{"formula": "NaCuF2", "sg": "P4/mmm", "xc": "PBE", "density [g/cm³]": 4.168, "mean distance to the nearest neighbour [Å]": 2.278, "lattice constant a [Å]": 3.300, "lattice constant c [Å]": 4.555, "mean distance from the Na site to its 2 nearest neighbours [Å]": 2.278}
{"formula": "rutile SnO2", "sg": "P42/mnm", "case": "+1.5% uniaxial strain along [100], other dimensions held", "xc": "PW91", "energy relative to the unstrained cell [meV/atom]": 1.656, "uniaxial stress, positive in tension [GPa]": 3.172}
{"formula": "Co2PtNiSi4", "sg": "Pm", "case": "+6.75% shear strain between [100] and [010]", "xc": "MACE-MPA-0 (machine-learned potential)", "energy relative to the unstrained cell [meV/atom]": 19.28, "shear stress [GPa]": 7.065}
{"formula": "LaRu2As2", "sg": "I4/mmm, No. 139", "xc": "PBE", "density of states within about 0.2 eV of the Fermi level [states/eV per atom]": 0.530, "Drude plasma energy (mean over directions) [eV]": 4.050, "Drude plasma energy (in the basal plane) [eV]": 3.163, "Drude plasma energy (along c) [eV]": 5.402, "resistivity times mean free path, ρλ (mean over directions) [10⁻¹⁶ Ω m²]": 15.01, "resistivity times mean free path, ρλ (in the basal plane) [10⁻¹⁶ Ω m²]": 23.50}